Compound & Case & Theory & Remark & Result \\
\hline
CH3CH(CH3)CH3* → CH3C(CH3)CH3* + H* on Ru(0001) & - & harmonic transition-state theory on r2SCAN+rVV10//rev-vdW-DF2 & the same calculation in rev-vdW-DF2 missed its lab check on barriers & log10 k_fwd (s⁻¹) at 200 °C 6.1; log10 k_fwd (s⁻¹) at 300 °C 7.2; log10 k_fwd (s⁻¹) at 400 °C 8.0; common logarithm of the rate constant of the back reaction in s⁻¹ per site, at 300 °C and unit coverages 5.8; log10 of the probability of reaction per surface impingement from the gas at 300 °C -2.3 \\
splitting of CHCCHCC* into CHCC* + CHC* on the mixed aluminum/iridium-terminated IrAl(110) surface & - & harmonic transition-state theory on rev-vdW-DF2 & this method missed its lab check on barriers & log10 k_fwd (s⁻¹) at 200 °C -9.3; log10 k_fwd (s⁻¹) at 300 °C -5.3; log10 k_fwd (s⁻¹) at 400 °C -2.5; common logarithm of the rate constant of the back reaction in s⁻¹ per site, at 300 °C and unit coverages 3.3 \\
bond-breaking step MoO2F* → MoO2* + F* on carbon-precovered molybdenum (110), 7.1 C nm⁻² & 1.12 nm² cell & harmonic transition-state theory on rev-vdW-DF2 & this method missed its lab check on clean surfaces' barriers; the surface itself rearranges; the layer has a lower arrangement that the search missed; the barrier may be too high, as the path starts above the reactants' lowest state; the search may have missed a lower arrangement of the layer; may include a further rebuilding of the surface; DFT didn't follow the whole path & log10 k_fwd (s⁻¹) at 200 °C 6.1; log10 k_fwd (s⁻¹) at 300 °C 7.2; log10 k_fwd (s⁻¹) at 400 °C 7.9 \\
reaction Ir(EtCp)* + H* → Ir* + EtCpH* on Ir(211) & EtCpH: 1-ethylcyclopentadiene & harmonic transition-state theory on r2SCAN+rVV10//rev-vdW-DF2 & the same calculation in rev-vdW-DF2 missed its lab check on barriers; the saddle is only one stage's, and another may be higher; DFT didn't follow the whole path & log10 of the forward rate constant in s⁻¹ at 200 °C, per site at unit coverages -3.6; log10 of the forward rate constant in s⁻¹ at 300 °C, per site at unit coverages -0.6; log10 of the forward rate constant in s⁻¹ at 400 °C, per site at unit coverages 1.5; common logarithm of the rate constant of the back reaction in s⁻¹ per site, at 300 °C and unit coverages 4.5 \\
PF2* → PF* + F* on Rh(211) & - & harmonic transition-state theory on r2SCAN+rVV10//rev-vdW-DF2 & the same calculation in rev-vdW-DF2 missed its lab check on barriers; the slab's lower magnetic state isn't used & log10 k_fwd (s⁻¹) at 200 °C 9.9; log10 k_fwd (s⁻¹) at 300 °C 10.4; log10 k_fwd (s⁻¹) at 400 °C 10.7; common logarithm of the rate constant of the back reaction in s⁻¹ per site, at 300 °C and unit coverages 1.0 \\
reaction Mo((CH3)3CN)2(NH2)* → Mo((CH3)3CN)2(NH)* + H* on Mo/N-terminated β-Mo2N(001) & - & harmonic transition-state theory on optB88-vdW//rev-vdW-DF2 & the same calculation in rev-vdW-DF2 missed its lab check on barriers; the program warned about an electronic state & log10 k_fwd (s⁻¹) at 200 °C 3.3; log10 k_fwd (s⁻¹) at 300 °C 5.2; log10 k_fwd (s⁻¹) at 400 °C 6.5; common logarithm of the rate constant of the back reaction in s⁻¹ per site, at 300 °C and unit coverages 3.2 \\
elementary step Al(CH3)I* + * → Al(CH3)* + I* on Al3Ta(110) with Al termination & - & harmonic transition-state theory on RPBE//rev-vdW-DF2 & the saddle has no imaginary mode on a rigid slab & log10 k_fwd (s⁻¹) at 200 °C 9.9; log10 k_fwd (s⁻¹) at 300 °C 10.4; log10 k_fwd (s⁻¹) at 400 °C 10.7; common logarithm of the rate constant of the back reaction in s⁻¹ per site, at 300 °C and unit coverages 11.8 \\
formation of CH3* and SiBr* from SiBrCH3* on (021)-oriented C49-TiSi2 with silicon termination (axis convention a < c < b) & - & harmonic transition-state theory on RPBE//rev-vdW-DF2 & - & log10 k_fwd (s⁻¹) at 200 °C -1.4; log10 k_fwd (s⁻¹) at 300 °C 1.1; log10 k_fwd (s⁻¹) at 400 °C 2.8; common logarithm of the rate constant of the back reaction in s⁻¹ per site, at 300 °C and unit coverages -1.8 \\
CF3C(O)2CHC(CF3)O* → CF2C(O)CHC(CF3)(O)O* + F* on Cu(111) & - & harmonic transition-state theory on optB88-vdW//rev-vdW-DF2 & the same calculation in rev-vdW-DF2 missed its lab check on barriers & log10 k_fwd (s⁻¹) at 200 °C 3.1; log10 k_fwd (s⁻¹) at 300 °C 4.9; log10 k_fwd (s⁻¹) at 400 °C 6.1; common logarithm of the rate constant of the back reaction in s⁻¹ per site, at 300 °C and unit coverages 9.7 \\
elementary step HCO* + * → CH* + O* on CoSi2(111) with Si termination & - & harmonic transition-state theory on optB88-vdW//rev-vdW-DF2 & the same calculation in rev-vdW-DF2 missed its lab check on barriers & log10 k_fwd (s⁻¹) at 200 °C 3.0; log10 k_fwd (s⁻¹) at 300 °C 4.7; log10 k_fwd (s⁻¹) at 400 °C 5.9; common logarithm of the rate constant of the back reaction in s⁻¹ per site, at 300 °C and unit coverages 7.4 \\
reaction N(CH3)2* + HI* → HN(CH3)2* + I* on W(110) & - & harmonic transition-state theory on optB88-vdW//rev-vdW-DF2 & the same calculation in rev-vdW-DF2 missed its lab check on barriers & log10 of the forward rate constant in s⁻¹ at 200 °C, per site at unit coverages 8.7; log10 of the forward rate constant in s⁻¹ at 300 °C, per site at unit coverages 9.5; log10 of the forward rate constant in s⁻¹ at 400 °C, per site at unit coverages 10.1; common logarithm of the rate constant of the back reaction in s⁻¹ per site, at 300 °C and unit coverages -3.4 \\
SiH2N(CH3)2* → N(CH3)2* + SiH2* on Si-terminated Mo5Si3(110) & - & harmonic transition-state theory on r2SCAN+rVV10//rev-vdW-DF2 & the same calculation in rev-vdW-DF2 missed its lab check on barriers & log10 k_fwd (s⁻¹) at 200 °C 2.2; log10 k_fwd (s⁻¹) at 300 °C 4.0; log10 k_fwd (s⁻¹) at 400 °C 5.3; common logarithm of the rate constant of the back reaction in s⁻¹ per site, at 300 °C and unit coverages 3.2 \\
bond-breaking step that turns adsorbed CHNH2 into adsorbed CHNH plus hydrogen adatom on Al/Co-terminated CoAl(110) & - & harmonic transition-state theory on rev-vdW-DF2 & this method missed its lab check on barriers & log10 k_fwd (s⁻¹) at 200 °C 6.4; log10 k_fwd (s⁻¹) at 300 °C 7.6; log10 k_fwd (s⁻¹) at 400 °C 8.5; common logarithm of the rate constant of the back reaction in s⁻¹ per site, at 300 °C and unit coverages -2.4 \\
reaction RuO4* → RuO3* + O* on Al-terminated RuAl(100) precovered with 4.7 C2H5 per nm² & 1.07 nm² cell & harmonic transition-state theory on rev-vdW-DF2 & this method missed its lab check on clean surfaces' barriers; the layer rearranges into a higher form than its reference, and a lower one may exist; only an estimate, as no saddle converged; may be too fast, as any rise to the separated fragments isn't counted & log10 k_fwd (s⁻¹) at 200 °C 10.7; log10 k_fwd (s⁻¹) at 300 °C 11.1; log10 k_fwd (s⁻¹) at 400 °C 11.3; log10(reaction probability per collision from the gas) at 300 °C, site blocking by the layer ignored 0.0 \\
reaction Al(C2H5)(dmap)* → Al(dmap)* + C2H5* on Al/Ni-terminated NiAl(110) & dmap: 1-dimethylamino-2-propoxide & harmonic transition-state theory on rev-vdW-DF2 & this method missed its lab check on barriers & log10 k_fwd (s⁻¹) at 200 °C 1.9; log10 k_fwd (s⁻¹) at 300 °C 3.8; log10 k_fwd (s⁻¹) at 400 °C 5.1; common logarithm of the rate constant of the back reaction in s⁻¹ per site, at 300 °C and unit coverages 9.8 \\
the reaction CHNH2* → NH2* + CH* on Si-terminated Mo3Si(110) & - & harmonic transition-state theory on optB88-vdW//rev-vdW-DF2 & the same calculation in rev-vdW-DF2 missed its lab check on barriers & log10 k_fwd (s⁻¹) at 200 °C 3.9; log10 k_fwd (s⁻¹) at 300 °C 5.7; log10 k_fwd (s⁻¹) at 400 °C 6.9; common logarithm of the rate constant of the back reaction in s⁻¹ per site, at 300 °C and unit coverages 1.0 \\